Within HSE06 (partly with r2SCAN force constants) + T-matrix and Boltzmann transport, a vanadium substitutional on Hf in monoclinic HfO2 (P2_1/c) (+1 charge state, excluding phonon scattering by free carriers, isotropic average) (remark: the same calculation in r2SCAN missed its lab check on dopants that give free carriers; the defect's scattering is probably a little low; the host's anharmonic force constants fit less well than usual) is found to have a lattice thermal conductivity at 300 K (1e17 defects/cm³) of 13.0 W/(m K), a lattice thermal conductivity at 300 K (1e18 defects/cm³) of 13.0 W/(m K), a lattice thermal conductivity at 300 K (1e19 defects/cm³) of 12.5 W/(m K), a lattice thermal conductivity at 300 K (1e20 defects/cm³) of 9.65 W/(m K) and a lattice thermal conductivity at 300 K (1e21 defects/cm³) of 4.70 W/(m K). Within harmonic transition-state theory on optB88-vdW//rev-vdW-DF2, the reaction MoO2F2* + AlH2* → AlH2F* + MoO2F* on Mo(110) (remark: the same calculation in rev-vdW-DF2 missed its lab check on barriers; a lower path, on which other bonds change too, may exist) is found to have a log10 of the forward rate constant in s⁻¹ (200 °C, per site at unit coverages) of 7.3, a log10 of the forward rate constant in s⁻¹ (300 °C, per site at unit coverages) of 8.1, a log10 of the forward rate constant in s⁻¹ (400 °C, per site at unit coverages) of 8.8 and a log10 of the backward rate constant in s⁻¹ (300 °C, per site at unit coverages) of -1.3. O on N's site next to interstitial H in Si2N2O (Cmc21) (charge -1, spin 1/2, about C1 symmetry, nucleus: Si with 1 H at 1.47 Å, 1 O at 1.66 Å, 2 N at 1.80 to 1.81 Å and 1 Si at 2.48 Å, 2.48 Å from the atom with the most spin) was studied in HSE06 (remark: this charge is never the stable one; the isotropic part lacks core polarization), where its principal ²⁹Si hyperfine value (smallest in size) equals 18.3 MHz, its principal ²⁹Si hyperfine value (middle in size) equals 19.5 MHz and its principal ²⁹Si hyperfine value (largest in size) equals -27.6 MHz. LaScO3 (perovskite) (P21/m film in (001) orientation, strained +2% along both in-plane directions) was studied in PBEsol (remark: not checked against measurements), where its lowest zone-center optical phonon (20-atom cell, no LO-TO splitting) equals 88 cm-1 and its highest zone-center optical phonon (20-atom cell, no LO-TO splitting) equals 642 cm-1. Within ωB97M(2) with measured sublimation enthalpies and rev-vdW-DF2's formation energy of the solid, the reaction Ni(iPr-amd)2(g) + 2/3 Si3H8(g) → NiSi2(s) + 2 CH3CH(CH3)NCCH2(g) + 2 CH3CN(g) + C2H2(g) + 20/3 H2(g) (iPr-amd: N,N'-diisopropylacetamidinate) (remark: the same calculation in ωB97M-V missed its lab check) is found to have a reaction enthalpy at 298 K of 6.11 eV. A Zn atom (bonded to 5 O; to 4 O without the defect; 2.74 Å from the defect) at interstitial H (charge -1; as a hydroxyl; nearest metals Zn at 2.3 Å, Zn at 2.6 Å, Zn at 2.6 Å, Zn at 2.6 Å and Zn at 2.7 Å) in amorphous indium zinc oxide with an atomic In:Zn ratio of 1:2 was studied in HSE06 on r2SCAN geometries (remark: such values missed their lab check; a learned potential made the glass; it may ionize in a larger cell; metals trap two of the electrons, and in HSE06 such forms are almost never as stable as charge +1), where its quadrupole coupling C_Q of ⁶⁷Zn equals 20.7 MHz. Within r2SCAN+rVV10//rev-vdW-DF2, CH3C(N)NH2* → CH3C(N)NH* + H* on Al/Co-terminated CoAl(110) (remark: not checked against measurements; the slab's lower magnetic state isn't used) is found to have a reaction energy (each species adsorbed separately) of -0.47 eV. Within HSE06, polar orthorhombic (space group No. 29) Hf0.5Zr0.5O2 with Y on 6.25% of cation sites, compensating V_O on 1.56% and uncompensated V_O on 3.12% of O sites (fully relaxed Hf15Zr15Y2O61 supercell, one special quasi-random structure) (remark: not checked against measurements) is found to have a calculated band gap (counting any defect levels) of 2.0 eV.